First-principles data

rev-vdW-DF2 gives the reaction P2* → 2 P* on Al-terminated θ-CuAl2(001) a dTS(P–P) of the breaking bond of 2.39 Å, an imaginary frequency of the transition state (magnitude, rigid slab) of 61 1/cm, a net adsorbate charge at the transition state from Bader analysis of -2.35 e and a zero-point energy correction to the forward activation energy of -0.02 eV.

ωB97M-V//ωB97X-D3(BJ) gives the reaction TiF4(thf)(g) + e⁻ → TiF4⁻(g) + THF(g) (thf: tetrahydrofuran) (remark: not checked against measurements) a thermodynamic threshold (T = 0 K) of -1.02 eV.

r2SCAN+rVV10 predicts that the reaction Si-O + HCl → Si-Cl + H-O of one molecule with one Si-O bond in organosilicate glass (SiCOH) with CH2 as a quarter of its bridges (modelled as Si32C16O48H32) (at one 1.63 Å bond picked for a low transition state, with the attacked Si bonded to 3 O and 1 C, and the leaving O to 2 Si at an angle of 130° to the bond) (remark: the glass is a bond-switching model; the attacked bond doesn't fully break) has a ZPE-corrected minus uncorrected reaction energy (both measured from the free gas and the empty glass) of 0.14 eV.

r2SCAN+rVV10 predicts that the band of the symmetric C-H stretch of CH3 bonded to C (one mode per cell) at the reacting site after the step O-H* + Si(nPr)Cl3 → O-Si(nPr)Cl2* + HCl on amorphous SiO2 slab bearing 4.1 OH per square nanometer of surface (simulation cell of 1.5 nm²) (remark: such values missed their lab check in r2SCAN+rVV10; one small patch, and a learned potential made the glass; the product may have lower forms) has a harmonic wavenumber of 3020 1/cm, a ν_anh (Morse estimate) of 2891 1/cm and a harmonic frequency of the deuterated isotopologue (D replacing H) of 2169 1/cm.